Simulation summary

Compound, Symmetry, System, Method, Remark, net magnetic moment μ [μB per atom], expt.
tetragonal Ni2PtCoFe4, No. 123, -, PBEsol, -, 1.68, -
VSe2, -, "sheet, +3% uniaxial strain along a shortest lattice vector, other dimensions held", PBEsol, doubtful, 0.24, -
Mo3IrO8, R-3, "-2.4% biaxial strain in the (0001) plane, other dimensions held", HSE06, -, 0.42, -
spinel In2MnO4, -, +0.75% (001) biaxial strain, PBE, -, 0.00, -
tetragonal Mn2BaAs2, No. 139, under an applied pressure of 20 GPa, optB88-vdW, -, 0.59, -
Sr2ZrRuO6, I4/m, -, PBEsol, -, 0.20, -
rhombohedral V3FeO7, No. 148, -, r2SCAN, -, 0.09, -
rhombohedral Al2CuCo, No. 160, +3% (10-10) biaxial strain, WC, -, 0.28, -
orthorhombic CrFeKF6, No. 74, -, PBE+U, -, 0.00, -
hexagonal Co9Rh2Ir, No. 189, -, LDA, -, 1.28, -
orthorhombic VRb2PAs, No. 71, -, WC, -, 0.40, -
cubic Co3Mn4LiO12, No. 204, -, r2SCAN, -, 1.00, -
orthorhombic VHf3CN3, No. 38, "AFM, alternating (001) planes", PBE, -, 0.00, -
tetragonal Ga2FeRu, No. 123, under an applied pressure of 6 GPa, PBE, doubtful, 0.26, -
orthorhombic PtFe3B2, No. 42, -, TPSS, -, 1.17, -
spinel Cr2HgS4, -, -, LDA, -, 0.85, "saturation moment per atom = 0.78 μB (spinel, in a saturating field, metamagnetic, spiral order in zero field)"
hexagonal CrNbN2, No. 187, in the NbVN2 lattice, PBEsol, -, 0.15, -
TiVO4, Cmmm, -0.5% biaxial strain in the (010) plane, PBE, -, 0.17, -
trigonal ordered VS1.5Te0.5, No. 156, -, LDA, -, 0.19, -
rhombohedral VNaS2, No. 166, in the NaVSe2 lattice, r2SCAN, -, 0.50, -
H2CoO2, P-3m1, +1.6% biaxial strain in the (0001) plane, LDA, -, 0.60, -
orthorhombic CuPdCoFe, No. 47, +3% (001) biaxial strain, PBE, -, 1.25, -
VPtTe4, P2/m, -3% biaxial strain in the (001) plane, LDA, -, 0.26, -
rhombohedral ZnCo4Ge3, No. 146, -, PBEsol, -, 0.25, -